Calculated properties

LAK + defect scattering theory predicts that C at an interstitial site paired with a Rh-site vacancy in Rh2Si [No. 62] (Rh vacancy at Wyckoff 4c, nearest Si neighbor at 2.47 Å) (remark: not checked against measurements) has an isotropic average of the dilute-limit defect resistivity per at.% of 63.4 μΩ cm per at.%.
r2SCAN + defect scattering theory gives interstitial C next to a vacancy of Al in Al2Ti [Cmmm] (vacancy on the 2d Al site, in a hole beside the vacant site, with the a axis shorter than b) (remark: not checked against measurements; probably only metastable against splitting into two defects) an isotropic average of the dilute-limit defect resistivity per at.% of 15.6 μΩ cm per at.%, an a-axis residual resistivity per atomic percent in the dilute limit of 8.49 μΩ cm per at.%, a residual resistivity increase per at.% of defects along [010], dilute limit of 14.4 μΩ cm per at.% and a Δρ0,c per at.% in the dilute limit of 24.0 μΩ cm per at.%.